crystal  space group  method  result
Ba2GeS4  P21/m, no. 11  r²SCAN+rVV10  elastic constant C46 -2.8 GPa
Pd4Te  P-421c, no. 114  r²SCAN  elastic constant C11 176 GPa; elastic constant C12 117 GPa; elastic constant C13 131 GPa; elastic constant C33 149 GPa; elastic constant C44 33.3 GPa; elastic constant C66 43.4 GPa
BiLa2Tl3S6  C2/m, no. 12  r²SCAN+rVV10  elastic constant C44 27.3 GPa; elastic constant C55 27.3 GPa; elastic constant C66 27.3 GPa; elastic constant C15 -12.3 GPa; elastic constant C25 12.2 GPa; elastic constant C35 0.0 GPa
K2Ce2S5  Cmce  r²SCAN+rVV10  elastic constant C11 76.8 GPa; elastic constant C12 17.1 GPa; elastic constant C13 17.4 GPa; elastic constant C22 91.1 GPa; elastic constant C23 50.9 GPa; elastic constant C33 90.9 GPa
C7H13FeNO9  P-1  r²SCAN+U+rVV10  elastic constant C24 7.3 GPa; elastic constant C25 9.4 GPa; elastic constant C26 4.8 GPa; elastic constant C34 6.7 GPa; elastic constant C35 14.2 GPa; elastic constant C36 4.4 GPa
Rh2Nb6Ti  C2/m, no. 12  r²SCAN  elastic constant C44 61.9 GPa; elastic constant C55 76.9 GPa; elastic constant C66 56.3 GPa; elastic constant C15 14.0 GPa; elastic constant C25 4.8 GPa; elastic constant C35 -5.3 GPa
Bi12MnO20  C2  r²SCAN+U  elastic constant C46 -2.5 GPa
In2PtMg8  Immm, no. 71  r²SCAN  elastic constant C44 31.4 GPa; elastic constant C55 13.4 GPa; elastic constant C66 46.0 GPa
AlZnPt2Ni2Ti2  P-4m2, no. 115  r²SCAN  elastic constant C11 284 GPa; elastic constant C12 105 GPa; elastic constant C13 186 GPa; elastic constant C33 201 GPa; elastic constant C44 86.4 GPa; elastic constant C66 7.5 GPa
MgVO3  Pnma  r²SCAN+U  elastic constant C11 429 GPa; elastic constant C12 111 GPa; elastic constant C13 162 GPa; elastic constant C22 361 GPa; elastic constant C23 80.9 GPa; elastic constant C33 318 GPa
PtRhMgSc  F-43m, no. 216  r²SCAN  elastic constant C11 154 GPa; elastic constant C12 137 GPa; elastic constant C44 71.0 GPa
RuCuCa2O6  P21/c, no. 14  r²SCAN  elastic constant C11 245 GPa; elastic constant C12 121 GPa; elastic constant C13 116 GPa; elastic constant C22 249 GPa; elastic constant C23 120 GPa; elastic constant C33 269 GPa
MnZn4Se5  Cm, no. 8  r²SCAN  elastic constant C44 31.9 GPa; elastic constant C55 26.7 GPa; elastic constant C66 19.7 GPa; elastic constant C15 3.3 GPa; elastic constant C25 7.5 GPa; elastic constant C35 -10.7 GPa
ZnAgBa  P-6m2, no. 187  r²SCAN  elastic constant C11 53.9 GPa; elastic constant C12 39.3 GPa; elastic constant C13 24.4 GPa; elastic constant C33 37.3 GPa; elastic constant C44 10.5 GPa
WK3OS3Cl  Pca21, no. 29  r²SCAN+rVV10  elastic constant C44 11.6 GPa; elastic constant C55 12.0 GPa; elastic constant C66 12.6 GPa
NaSrP  P-62m  r²SCAN+rVV10  elastic constant C11 79.4 GPa; elastic constant C12 20.5 GPa; elastic constant C13 21.8 GPa; elastic constant C33 95.2 GPa; elastic constant C44 35.2 GPa
PtY2As2  P63mc, no. 186  r²SCAN  elastic constant C11 182 GPa; elastic constant C12 104 GPa; elastic constant C13 62.6 GPa; elastic constant C33 119 GPa; elastic constant C44 51.5 GPa
Cr3Sr2As2O2  I4/mmm, no. 139  r²SCAN  elastic constant C11 176 GPa; elastic constant C12 70.0 GPa; elastic constant C13 44.5 GPa; elastic constant C33 78.3 GPa; elastic constant C44 64.3 GPa; elastic constant C66 72.7 GPa
C8H9BrOS  P-1, no. 2  r²SCAN+rVV10  elastic constant C24 0.8 GPa; elastic constant C25 -0.6 GPa; elastic constant C26 -2.6 GPa; elastic constant C34 -1.2 GPa; elastic constant C35 -1.1 GPa; elastic constant C36 0.4 GPa
Y4RuAu  C2/c  r²SCAN  elastic constant C46 0.8 GPa
Au5Ba6  Immm, no. 71  r²SCAN  elastic constant C11 47.7 GPa; elastic constant C12 18.6 GPa; elastic constant C13 25.6 GPa; elastic constant C22 53.6 GPa; elastic constant C23 18.8 GPa; elastic constant C33 47.5 GPa
Y2Ru2Sn2C  C2/m  r²SCAN  elastic constant C44 70.5 GPa; elastic constant C55 42.2 GPa; elastic constant C66 31.9 GPa; elastic constant C15 14.6 GPa; elastic constant C25 15.0 GPa; elastic constant C35 -2.8 GPa
GaNbMn2  Fm-3m, no. 225  r²SCAN  elastic constant C11 148 GPa; elastic constant C12 96.3 GPa; elastic constant C44 94.9 GPa
CoSeO4·H2O  C2/c, no. 15  r²SCAN+U  elastic constant C11 121 GPa; elastic constant C12 54.9 GPa; elastic constant C13 33.2 GPa; elastic constant C22 82.3 GPa; elastic constant C23 30.2 GPa; elastic constant C33 80.0 GPa